{"formula": "Sc3PbC", "sg": "Pm-3m", "xc": "isotropic Eliashberg theory in PBEsol", "isotropic Migdal–Eliashberg critical temperature [K]": 0.0}